First-principles data

amorphous SiO2 with 4.1 OH per nm², gain peak (mostly the O-H stretch of OH bonded to Si) in the infrared difference spectrum (after less before, reacting groups only, field normal to the surface, 20 cm-1 line width) of the step O-H* + O-MoCl4* → (O)2MoCl3* + HCl (earlier: MoCl5 binds at O-H and loses Cl as HCl), 1.5 nm² cell | r²SCAN+rVV10 (remark: not checked against measurements; one small patch, and a learned potential made the glass; the product may have lower forms) | integrated absorption intensity A gained per cell, as for one IR line of equal height 19 km/mol